[r²SCAN+rVV10 with HSE06 band edges] AgAlSe2(101) [I-42d] with a KCl(100) [Fm-3m] overlayer: valence offset (film less substrate) = -2.13 eV, conduction offset (film less substrate) = 2.15 eV